Simulation summary

orthorhombic WMo5 (Cmmm, #65) by linear response in r2SCAN -> electron-phonon coupling λ 0.39
orthorhombic Nd4Pd3Ga (Pmm2, #25) by linear response in r2SCAN -> electron-phonon coupling λ 0.55
hexagonal PrPtAl (P-62m, #189) by linear response in r2SCAN -> electron-phonon coupling λ 0.78
orthorhombic ordered Zr0.25Ti0.75N (Cmmm, #65) by linear response in PBEsol -> electron-phonon coupling λ 0.72
beta-divanadium nitride (P-31m, #162) by linear response in r2SCAN -> electron-phonon coupling λ 0.45
ZrCu2Al5 (I4/mmm) by linear response in r2SCAN -> electron-phonon coupling λ 0.28
hexagonal BaRh2Zn3 (P6/mmm, #191), spin-orbit: if heavy by linear response in r2SCAN -> electron-phonon coupling λ 0.23
rhombohedral dibarium nitride (R-3m, #166) by linear response in r2SCAN -> electron-phonon coupling λ 0.40
hexagonal AlTi4N3 (P63/mmc, #194) by linear response in r2SCAN -> electron-phonon coupling λ 0.12
rhombohedral Ti3ON (R3c, #161) by linear response in PBEsol -> electron-phonon coupling λ 0.60
monoclinic Ti6ON5 (C2/m, #12) by linear response in r2SCAN -> electron-phonon coupling λ 0.89
KAgCd (Imma) by linear response in PBEsol -> electron-phonon coupling λ 0.29
monoclinic Al3Se2S2 (C2/m, #12) by linear response in r2SCAN -> electron-phonon coupling λ 0.44
orthorhombic HfSb (Cmcm, #63) by linear response in r2SCAN -> electron-phonon coupling λ 0.415
orthorhombic Sc3SiSe2 (Immm, #71), spin-orbit: if heavy by linear response in r2SCAN -> electron-phonon coupling λ 0.22
orthorhombic Nb7Mo2 (Immm, #71) by linear response in r2SCAN -> electron-phonon coupling λ 1.17
rhombohedral Ir3S8 (R-3, #148) by linear response in PBEsol -> electron-phonon coupling λ 0.59
tetragonal SrGa3Ge (I4mm, #107) by linear response in r2SCAN -> electron-phonon coupling λ 0.49
Y2RhSi (Amm2) by linear response in r2SCAN -> electron-phonon coupling λ 0.55
orthorhombic Mg2CdIn5 (Pbam, #55) by linear response in r2SCAN -> electron-phonon coupling λ 0.678
orthorhombic Ti3GaO (Cmcm, #63) by linear response in r2SCAN -> electron-phonon coupling λ 0.55
rhombohedral Hf4N3 (R-3m, #166) by linear response in r2SCAN -> electron-phonon coupling λ 0.55
tetragonal Cu2TeBr (I-42d, #122) by linear response in r2SCAN -> electron-phonon coupling λ 0.90
hexagonal hafnium lead carbide (P63/mmc, #194) by linear response in r2SCAN -> electron-phonon coupling λ 0.41
ScTi4N5 (C2/m), spin-orbit: if heavy by linear response in r2SCAN -> electron-phonon coupling λ 0.61
orthorhombic zirconium diarsenide (Pnma, #62) by linear response in r2SCAN -> electron-phonon coupling λ 0.15
orthorhombic Ni4CuAl3 (Cmmm, #65), spin-orbit: if heavy by linear response in r2SCAN -> electron-phonon coupling λ 0.23
D88 pentatitanium trisilicide by linear response in r2SCAN -> electron-phonon coupling λ 0.26
ScZrN2 (R-3m) by linear response in PBEsol -> electron-phonon coupling λ 0.46
cubic La6In2O (Fm-3m, #225) by linear response in PBEsol -> electron-phonon coupling λ 1.25
orthorhombic Sc5Tc2C7 (Cmmm, #65) by linear response in r2SCAN -> electron-phonon coupling λ 0.22
orthorhombic Li2Ni7Ga3 (Fmmm, #69) by linear response in r2SCAN -> electron-phonon coupling λ 0.16